Calculated properties

Formula; Symmetry; System; experimental value; Theory; Remark; Result
SnGe2Si4; Imm2, No. 44; neutral Ge-on-Sn antisite (next to 2 Ge and 2 Si), 28-atom supercell; -; HISS; -; "calculated maximum bandgap in the neighbourhood of the Fermi energy 1.003 eV; calculated E_gap (HOMO-LUMO) 1.003 eV"
Ba4N2FBr; R-3m; Ge substituting for N, 1 in 8; -; PBEsol+D3(BJ); -; "calculated maximum bandgap in the neighbourhood of the Fermi energy 0.444 eV; calculated E_gap (HOMO-LUMO) 0.000 eV"
CsAgBr2Cl; I4/mmm, No. 139; neutral Br-on-Ag antisite (4-fold site), 30-atom supercell; -; HSE; -; "calculated maximum bandgap in the neighbourhood of the Fermi energy 2.266 eV; calculated E_gap (HOMO-LUMO) 0.000 eV; largest atomic spin magnetic moment 0.184 μ_B"
RbMgCl3; Pm-3m; neutral Mg interstitial, 40-atom cell; -; DD-RSH-CAM; -; "calculated maximum bandgap in the neighbourhood of the Fermi energy 4.844 eV; calculated E_gap (HOMO-LUMO) 2.671 eV"
K2Sn2S5; C2/c, No. 15; neutral S vacancy (site 2 of 3), 36-atom supercell; undoped K2Sn2S5 (monoclinic, C2/c): band gap 2.36 eV; GGA-PBEsol; -; "calculated maximum bandgap in the neighbourhood of the Fermi energy 0.947 eV; calculated E_gap (HOMO-LUMO) 0.947 eV"
CsAlH2; Cmcm, No. 63; -; -; HSE; -; "calculated maximum bandgap in the neighbourhood of the Fermi energy 1.456 eV; calculated E_gap (HOMO-LUMO) 1.456 eV"
cobalt(III) chloride; -; atomically thin sheet; -; r²SCAN; -; "calculated maximum bandgap in the neighbourhood of the Fermi energy 1.861 eV; calculated E_gap (HOMO-LUMO) 1.861 eV"
CsLiTeCl6; P312, No. 149; neutral Cl vacancy, 27-atom supercell; -; LC-ωPBE; doubtful; calculated maximum bandgap in the neighbourhood of the Fermi energy 6.924 eV